Calculated properties

## β-Si3N4(10-10) with 4.5 NH2 and 4.5 NH per nm², after replacing 3.0 NH2 per nm² by Cl, 1.32 nm² cell
RPBE//r²SCAN+rVV10 results
shift of the vacuum level from the unmodified surface (against the potential deep in the slab): 1.06 eV

## diamond cubic Si (Fd-3m), interstitial Be, charge +1, spin 1/2, about D3d symmetry, nucleus: Si with 4 Si at 2.35 to 2.36 Å, 5.92 Å from the atom with the most spin, mean of 2 alike
DD-PBE0 on HSE06 geometries results
net spin on the atom (in its Voronoi cell): 0.008 electrons

## Pd cluster with 4 atoms on Ti(0001), lowest form found, unreacted with the surface
RPBE results
remark: the same calculation in r2SCAN+rVV10 missed its lab check; a larger cell may hold a lower, longer shape; the slab's magnetism may be an artefact
binding energy per atom against isolated adatoms (positive if bound): 0.04 eV
energy to detach one atom as an isolated adatom: -0.01 eV
binding energy per atom against free atoms (positive if bound): 4.27 eV
energy to split into adsorbed clusters of 2 and 2 atoms: 0.04 eV

## amorphous phase of In-Ga-Zn-O with 5:1:3 cation stoichiometry, In atom (bonded to 6 O; 3.94 Å from the defect) at an O vacancy with one H 3.0 Å away (charge -1; as H on metal; the missing O was bonded to 1 Ga and 2 Zn; the metals nearest to the vacant site are Ga at 1.6 Å, Zn at 1.7 Å, Zn at 2.0 Å, Zn at 3.0 Å and Zn at 3.2 Å)
LAK on r²SCAN geometries results
remark: such values missed their lab check, which had only other elements; a learned potential made the glass; it may ionize in a larger cell; metals trap two of the electrons, and in HSE06 such forms are almost never as stable as charge +1; the sign means little, as η is near 1
quadrupole coupling C_Q of ¹¹⁵In: 192 MHz

## orthorhombic hafnia (Pca21), Mg_Hf-Ta_Hf pair, charge 0, spin 1/2, about C1 symmetry, nucleus: O with 1 Mg at 2.10 Å and 2 Hf at 2.24 Å, with the most spin
DD-PBE0 on HSE06 geometries results
remark: this charge is never the stable one; the electron may be partly the host's own
isotropic ¹⁷O hyperfine coupling a: -44.7 MHz
axial ¹⁷O hyperfine coupling b (A∥ = a + 2b): -124 MHz
quadrupole coupling eQVzz/h of ¹⁷O: -14.1 MHz
net spin on the atom (in its Voronoi cell): 0.831 electrons

## polar Pca2₁ ZrO2 containing Y on 12.5% of cation sites together with compensating O-site vacancies on 3.12% of O sites, (001) film at 0% biaxial strain, one quasi-random Zr28Y4O62 cell, single domain, axis 1 the long one and 3 along the polarization as counted from fluorite
DFT (PBEsol) results
remark: not checked against measurements; a more distorted form of the stress-free polar phase is lower
elastic constant C44: 67 GPa
elastic constant C55: 65 GPa
elastic constant C66: 95 GPa

## interstitial N2 molecule in amorphous In-Ga-Zn oxide (In:Ga:Zn = 1:3:2), mean over sites beside voids
DD-PBE0 results
remark: a learned potential made the glass; not checked against measurements; a lower hop is often missed; one hop doesn't show how mobile it is
lowest single-hop barrier (charge 0, N2 moves to another place): 1.77 eV

## reaction Ru(PhEt)(chd)* → Ru(cyclo[C(CH2CH2)CHCHCHCHCH])(chd)* + H* on Ru(10-15) precovered with 5.9 O per nm², 1.69 nm² cell, PhEt: ethylbenzene, chd: 1,3-cyclohexadiene
RPBE//rev-vdW-DF2 results
remark: the layer rearranges into a higher form than its reference, and a lower one may exist; the search may have missed a lower arrangement of the layer
energy of the transition state relative to the gas-phase reactant: 1.02 eV

## aqueous Si(OH)2F-OSi(OH)3 + H3PO4 reaction (Si–O cleavage, SiO2 cluster model), 2 further explicit waters, etchant at 1 mol/L, associative path
LC-ωPBE-D3(BJ)/SMD//B3LYP-D4 results
remark: this method missed its lab check
Gibbs energy of the reactant complex relative to the separated reactants (25 °C): -2.9 kJ/mol
Gibbs energy of the first transition state relative to the separated reactants (Si-O forms, 25 °C): 29.8 kJ/mol
Gibbs energy of the intermediate relative to the separated reactants (adduct, 25 °C): 22.0 kJ/mol
Gibbs energy of the second transition state relative to the separated reactants (Si-O breaks and H transfer, 25 °C): 44.7 kJ/mol
Gibbs energy of the product complex relative to the separated reactants (25 °C): 19.1 kJ/mol

## In-Ga-O in the amorphous phase (In:Ga at. ratio 1:2), O atom (bonded to 2 In and 1 Ga; 3.20 Å from the defect) at interstitial H (charge +1; as a hydroxyl; nearest metals Ga at 2.2 Å, Ga at 2.4 Å, Ga at 2.7 Å, Ga at 2.7 Å and Ga at 2.8 Å)
r2SCAN meta-GGA results
remark: not checked against measurements; a learned potential made the glass; includes a lasting rearrangement of the glass; without the cell's charged background, about 0.2 eV higher per unit of positive charge; with the core hole its sign may differ
initial-state O 1s binding-energy shift (relative to its element's mean in the defect-free film): -0.18 eV
initial-state O 1s binding-energy shift (relative to the same atom without the defect): 0.17 eV

## gaseous SeH(OiPr), name: hydrido(isopropoxo)selenium
binary-encounter-Bethe (BEB) theory on G0W0 levels//ωB97X-D3(BJ) results
remark: not checked against measurements
electron energy at the peak of the ionization cross section: 72 eV

## decomposition of surface-bound MoO2F2 to surface-bound MoO2F and F on Mo(110) with 14.3 coadsorbed Al atoms per nm², 1.12 nm² cell
harmonic transition-state theory on optB88-vdW//rev-vdW-DF2 results
remark: the same calculation in rev-vdW-DF2 missed its lab check on clean surfaces' barriers; may be too fast, as any rise to the separated fragments isn't counted
log10 of the reaction probability per collision from the gas (300 °C): 0.0

## tetragonal MgZnSe2 (P-4m2), point defect P_i, an ordered alloy
DD-RSH-CAM results
remark: a lower state may be missing; the guest may have taken a host atom's site; this method missed its lab check
transition level above valence band (+3/+1): 0.86 eV
transition level below conduction band (+3/+1): 2.89 eV

## hexagonal lanthana (P-3m1), Hf_La-Hf_La pair, in its lowest form at each charge
HSEsol results
remark: depends on the cell's size; not checked against measurements
relaxation volume (charge +2, Fermi level at the valence band top): -4.8 Å³
relaxation volume (charge +2, Fermi level at the conduction band bottom): -4.5 Å³
slope of the formation energy with tensile biaxial strain in the (001) plane (charge +2, Fermi level at the valence band top): 291 meV/%
slope of the formation energy with tensile strain under uniaxial stress along [100] (charge +2, Fermi level at the valence band top, minimum over orientations): 48 meV/%
slope of the formation energy with tensile strain under uniaxial stress along [100] (charge +2, Fermi level at the valence band top, maximum over orientations): 65 meV/%

## α-cristobalite SiO2 (101) with silanol number αOH = 4.9 nm⁻² (single silanols), C atom (in a molecule with no bond to the surface; bonded to 4 C; one of 2 alike) of intact adsorbed 2,2,6,6-tetramethyl-3,5-heptanedione (enol), coverage 0.61 per nm²
HSE06 ΔSCF on r²SCAN+rVV10 geometries results
remark: not checked against measurements
core-level C 1s binding-energy shift (relative to C bonded to 4 C in gaseous Hthd, a mean over 2 such atoms): 0.20 eV

## wurtzite GaN (P63mc), Mn on Ga's site next to a vacancy of N, net spin 4 μB at charge +1 and 5 μB at charge 0, in a metastable form at charge +1
HISS results
remark: such values missed their lab check
emission width at 0 K (electron capture at charge +1): 0.48 eV

## V_Ga near the Al2SiO5/GaN(0001) interface, 4.1 Å into the GaN from interface 2, the N face, (000-1), of GaN against Al2SiO5, at a site bonded to 4 N
TASK results
remark: one site in one model; the defect moves or rebonds away from this site; includes a wider rearrangement of the stack; not converged with the cell's size; an unsure charge correction; the same calculation in HSE06 missed its lab check
transition level above valence band of GaN (+4/+3): 0.17 eV

## reaction CH3N(CH2)CH3* → CH3N(CH)CH3* + H* on Al-terminated D023-ZrAl3(110)
optB88-vdW//rev-vdW-DF2 results
remark: the same calculation in rev-vdW-DF2 missed its lab check
activation barrier from the adsorbed reactant: 1.42 eV

## the reaction Si3H8* → SiH3SiH2* + SiH3* on Co/Si-terminated CoSi(100) precovered with 4.3 PF3 per nm², 1.17 nm² cell
rev-vdW-DF2 results
remark: not checked against measurements
reaction energy (each species adsorbed separately): -0.66 eV

## outward diffusion of H at the Si-terminated Mo3Si(110) surface, 1.5 H atoms/nm², from its most stable site 2.15 to 4.3 Å deep to that up to 2.15 Å deep
RPBE on rescaled rev-vdW-DF2 geometries results
remark: not checked against measurements; not the effective barrier, as the route passes a lower minimum that would trap the atom
energy of the saddle point relative to the starting site (without zero-point energy): 0.39 eV

## a bilayer of boron phosphide on WSSe (Se-W-S from the bottom) in AbA Ca stacking, sites lettered from the bottom, anions in capitals, strained to a common lattice
DFT-LDA results
remark: not checked against measurements
valence band maximum relative to the vacuum above: -5.347 eV
conduction band minimum relative to the vacuum above: -4.494 eV

## decomposition of adsorbed Mo(C6H6)2 to adsorbed Mo(C6H6) and C6H6 over the Mo/N-terminated (001) surface of β-Mo2N
RPBE//rev-vdW-DF2 results
remark: an adsorbed state has a lower form, perhaps behind a barrier; the path may rise further; a lower path, on which other bonds change too, may exist; only an estimate, as no saddle converged; the reactant is unbound in this method, so this means little
activation barrier from the adsorbed reactant: 1.26 eV

## Ga-Zn-O in the amorphous phase (Ga:Zn at. ratio 1:1), O atom (neighbours Ga at 1.79 Å (which has 4 O), Ga at 1.80 Å (4 O)), defect-free, quenched sample 8, rearranged to a lower form, 1 eV broadening, energy scale calibrated to ZnO's measured peak
r²SCAN with a full core hole results
remark: such values missed their lab check; a learned potential made the glass
peak energy of the O K-edge absorption (5th of 5 peaks): 547.4 eV

## clean Si0.5Ge0.5(100)-p(2×2) with asymmetric dimers after uptake of 19.6 O/nm², removal of one surface atom as GeO(g), 1.23 nm² cell
RPBE//r²SCAN+rVV10 results
remark: not checked against measurements; a rebuilt layer, which a real surface needn't reach; an upper bound; one random arrangement of the alloy
removal energy (at the easiest site found, with any ligands taken from the surface): 2.58 eV